First-principles data

gaseous Ni(CO)2(NMe3), name: dicarbonyl(trimethylamine)nickel
functional: ωB97X-D3(BJ)
zero-point energy EZP: 3.792 eV

reaction SiH2Br(g) → SiHBr(g) + H(g)
functional: PBE0-D3(BJ)//ωB97X-D3(BJ)
remark: not checked against measurements
bond dissociation energy D_0: 2.57 eV

α-quartz SiO2 in No. 154, Re replacing Si
functional: r²SCAN with HSE06 band edges
remark: such peaks were too low in GaN
vertical emission energy for radiative electron capture by the +1 state: 2.57 eV

a-SiCN:H with 39 at.% H (modeled as Si36N22C28H54), reaction Si-N + HBr → Si-Br + H-N of one molecule with one Si-N bond, mean over 3 typical bonds
functional: rev-vdW-DF2 on r²SCAN+rVV10 geometries
remark: barely checked against measurements; the glass is a bond-switching model; probably about 0.2 eV too low, to judge by coupled cluster on molecules; many such bonds gave no path; at some sites the molecule is no longer intact at the start
activation energy relative to the molecule's lowest-energy state next to the bond: 0.73 eV

Si in No. 227, ordered alloy with In substituting for 1 of 16 Si atoms, neutral Si15In cell of symmetry F-43m, in tension along [111], other stresses relaxed
functional: r²SCAN
energy relative to the unstrained structure at 1% tensile strain: 0.8 meV/atom
energy relative to the unstrained structure at 2.5% tensile strain: 5.0 meV/atom
energy relative to the unstrained structure at 5% tensile strain: 20.6 meV/atom
energy relative to the unstrained structure at 7.5% tensile strain: 47.5 meV/atom
energy relative to the unstrained structure at 10% tensile strain: 84.9 meV/atom
energy relative to the unstrained structure at 12.5% tensile strain: 131.2 meV/atom

cubic diamond (C), substitutional K dopant, charge +1, 2 unpaired electrons, no free-carrier scattering
functional: PBEsol (partly with r²SCAN force constants) + T-matrix and Boltzmann transport
remark: the same calculation in r2SCAN missed its lab check on dopants that give free carriers; leaves out scattering by the defect's spin or reorientation; from a small supercell, whose images affect the defect strongly; rough, as it relaxed to another structure than r2SCAN's; that move may be an artifact of one k-point; rough, as its distortion may be an artifact of one k-point
kL (300 K, defect conc. 1e17 cm⁻³): 2290 W/m·K
κL at 300 K with 1 × 10¹⁸ defects/cm³: 2120 W/m·K
phonon thermal conductivity at 300 K and a defect density of 1 × 10¹⁹ cm⁻³: 1420 W/m·K
phononic thermal conductivity at 300 K with 1 × 10²⁰ defects per cubic centimeter: 514 W/m·K

gas-phase ion-pair formation e⁻ + Ti(C5Me5)(OMe)3 → Ti(OMe)3⁺ + C5Me5⁻ + e⁻
functional: PBE0-D3(BJ)//ωB97X-D3(BJ)
remark: not checked against measurements
thermodynamic energy threshold E_thr at 0 K: 8.25 eV

amorphous mixed oxide of indium, gallium and zinc in the atomic proportions 2:1:1, Zn atom (bonded to 5 O; 2.74 Å from the defect) at an O vacancy (charge 0; the missing O was bonded to 2 In and 1 Ga; nearest metals Ga at 1.6 Å, In at 1.9 Å, In at 2.6 Å, Zn at 2.7 Å and Zn at 2.9 Å)
functional: r²SCAN
remark: not checked against measurements; a learned potential made the glass; with the core hole its sign may differ
initial-state chemical shift of the Zn 1s binding energy from its mean in the defect-free film: 0.31 eV
Zn 1s binding energy shift in the initial-state approximation, relative to the same atom without the defect: 0.14 eV

gas-phase reaction B(OEt)3 + H2O → B(OH)(OEt)2 + EtOH
functional: transition-state theory on r²SCAN-D4//PBE0-D3(BJ)
remark: not checked against measurements; the barrier from the reactants' complex may be much higher
common logarithm of the pseudo-unimolecular rate constant in s⁻¹ at 200 °C with the co-reactant at 100 Pa: -7.0
common logarithm of the pseudo-unimolecular rate constant in s⁻¹ at 300 °C with the co-reactant at 100 Pa: -5.4
common logarithm of the pseudo-unimolecular rate constant in s⁻¹ at 400 °C with the co-reactant at 100 Pa: -4.3

aqueous conversion of [WO2(H2PO4)(OH)(H2O)2] (distorted octahedral, singlet, ligand bound by 1 phosphoryl O, protonated at phosphoryl O ×2) to [WO(H2PO4)(OH)3(H2O)] (octahedral, singlet, ligand bound by 1 phosphoryl O, protonated at phosphoryl O ×2), balanced by liquid water; ligand, in any protonation state: phosphate
functional: ωB97M-V/SMD//B3LYP-D4 with no outer waters
remark: not checked against measurements
standard ΔG at 25 °C: 9.4 kJ mol⁻¹

amorphous In-Ga-O with In:Ga = 1:2, O atom (bonded to 1 In and 3 Ga; 3.95 Å from the defect) at interstitial H (charge -1; as a hydroxyl; nearest metals Ga at 2.5 Å, In at 2.6 Å, Ga at 2.7 Å, In at 2.7 Å and In at 3.5 Å)
functional: r²SCAN
remark: such values missed their lab check; a learned potential made the glass; metals trap two of the electrons, and in HSE06 such forms are almost never as stable as charge +1; includes a lasting rearrangement of the glass; the sign means little, as η is near 1
¹⁷O quadrupole coupling constant (C_Q): 1.60 MHz
asymmetry parameter η of the electric field gradient tensor: 0.91

N on O's site with added H near the interface of amorphous Al2O3 on amorphous InGaZnO4, 2.5 Å into the amorphous InGaZnO4 from interface 1
functional: HISS
remark: one site in one model; includes a wider rearrangement of the stack; not checked against measurements
energy gain on capture of a free H atom (positive if bound) without change of the charge state +1: 3.67 eV

H2 on Si-precovered Mo(321) (16.2 Si/nm²), 1.11 nm² cell
functional: rev-vdW-DF2
remark: this method missed its lab check on clean surfaces; it may split as it lands; it binds differently on the clean surface
adsorption energy difference from the bare surface (positive if weaker): 0.37 eV

Ru in No. 194, unsupported (10-10) film with a thickness of 0.7 nm, made, 6 atomic layers, both faces Ru-terminated and cut 0.78 Å above the next layer, with 8.7 O atoms/nm² adsorbed in an ordered layer on the top face
functional: RPBE on rescaled r²SCAN geometries
remark: functionals differ widely on its moments
largest local magnetic moment on any atom: 0.29 Bohr magnetons
minimum local magnetic moment (negative if antiparallel to the largest): 0.00 Bohr magnetons
signed sum of atomic magnetic moments in the 7-atom cell: 0.43 Bohr magnetons

amorphous HfOF2, reaction Hf(CH3)2* + 2 F* → Hf vacancy + HfF2(CH3)2(g) at a top Hf atom (originally bonded to 6 F), 1.39 nm² cell
functional: RPBE//r²SCAN+rVV10
remark: not checked against measurements; one site of one small amorphous model
desorption energy of the volatile etch product: -0.46 eV

Al in No. 225, Si_Al-H_i pair, 108-site supercell
functional: PBEsol on rescaled r²SCAN geometries
remark: not checked against measurements; takes r2SCAN's k-mesh correction, which is too large for this functional
Eb of the most stable configuration found (Eb > 0 for attraction): 0.004 eV

fluorinated α-Al2O3(0001) with 15.3 F/nm², reaction AlBr2* + F* + HBr(g) → AlBr3* + HF(g) at a top Al atom (originally bonded to 3 O and 3 F), 1.37 nm² cell
functional: r²SCAN+rVV10
remark: not checked against measurements; a state may be metastable
reaction energy of the ligand's uptake: 1.27 eV

CH3 bound to the silicon-terminated (10-11) face of hexagonal-phase MoSi2
functional: rev-vdW-DF2
ΔZPE of adsorption: 0.16 eV
net Bader charge of the adsorbate: -0.61 e
ΔΦ upon adsorption (1 adsorbate per 1.07 nm²): -0.36 eV
wavenumber of the stiffest harmonic adsorbate mode: 3025 1/cm

asymmetric 43.2° grain boundary (5 -8 4)/(-10 -2 1) (Σ35) in fcc Ir
functional: GGA-PBEsol
remark: not checked against measurements
GB energy: 2.27 J m-2

Sr-doped monoclinic HfO2 (P21/c) with Sr on 3.12% of cation sites and charge-compensating vacancies on 1.56% of O sites, clamped to the polar phase's (111) plane at +1% biaxial strain, in its own lowest orientation, one quasi-random Hf31SrO63 cell
functional: GGA-PBEsol
remark: not checked against measurements
average low-frequency dielectric constant at constant strain: 19.3
static ε^S33 in the film frame, long axis at ~55° and twofold axis at ~55° to the film normal, normal within the obtuse monoclinic angle: 21.0
mean optical dielectric constant: 5.08
lowest principal static dielectric constant at constant strain: 16.6
intermediate principal static κ at fixed strain: 20.0
highest principal static relative permittivity at constant strain: 21.3

SiHBr* → SiBr* + H* on W(110)
functional: harmonic transition-state theory on r²SCAN+rVV10//rev-vdW-DF2
remark: the same calculation in rev-vdW-DF2 missed its lab check on barriers
log10 of the forward rate coefficient in s⁻¹ at 200 °C: 13.0
log10 of the forward rate coefficient in s⁻¹ at 300 °C: 13.1
log10 of the forward rate coefficient in s⁻¹ at 400 °C: 13.1
lg(k_rev/s⁻¹) at 300 °C, site-normalised, unit coverages: 8.3

Si2N2O in Cmc21, vacancy of O, net spin 0 μB at charge +2 and 1 μB at charge +1
functional: HISS
remark: one charge is never the lowest (negative U); such values missed their lab check
free-to-bound emission linewidth at 0 K (electron capture in charge state +2): 0.69 eV

a-InGaZnO4, O atom (bonded to 1 In and 2 Ga; 2.38 Å from the defect) at an O vacancy (charge 0; the missing O was bonded to 2 Ga and 1 Zn; nearest metals Ga at 1.1 Å, Zn at 2.1 Å, Ga at 2.8 Å, Ga at 3.0 Å and Ga at 3.2 Å)
functional: r²SCAN
remark: not checked against measurements; a learned potential made the glass; with the core hole its sign may differ
initial-state chemical shift of the O 1s binding energy from its mean in the defect-free film: 0.56 eV
O 1s binding energy shift in the initial-state approximation, relative to the same atom without the defect: 0.60 eV

MoHCp adsorbed on Si-terminated Mo3Si(110)
functional: rev-vdW-DF2
net Bader charge of the adsorbate: 0.09 e
ΔΦ upon adsorption (1 adsorbate per 1.35 nm²): -0.58 eV
wavenumber of the stiffest harmonic adsorbate mode: 3155 1/cm